Computed values

According to ωB97M-V//ωB97X-D3(BJ), the gas-phase ion-pair formation e⁻ + SiMe3(O2CH) → SiMe3⁺ + O2CH⁻ + e⁻ (remark: not checked against measurements) has a thermochemical threshold energy at 0 K of 8.05 eV.
At the B2GP-PLYP-D3(BJ)//ωB97X-D3(BJ) level, the gas-phase EI fragmentation pathway TiFCl3 + e⁻ → TiCl3 + F⁺ + 2e⁻ (remark: not checked against measurements) shows a thermochemical threshold energy at 0 K of 22.91 eV.